Task: estimate the RPBE//rev-vdW-DF2 result for the reaction SiH3Cl* → SiH2Cl* + H* on Si-terminated tetragonal MoSi2(112) precovered with 19.4 Mo per nm² (1.24 nm² cell) (remark: an adsorbed state may be short-lived; the path may rise further; only an estimate, as no saddle converged).
Answer: transition-state energy relative to the separately adsorbed products 2.49 eV

Task: estimate the r2SCAN+rVV10 result for gadolinium- and silicon-doped Pca2_1 HfO2 with the two dopants on 12.5% and 6.25% of the cation sites respectively and 3.12% of the O sites vacant for charge compensation (stress-free, one quasi-random Hf26Gd4Si2O62 cell) (remark: the polar phase is strongly distorted).
Answer: average bond length lav of O 2.064 angstrom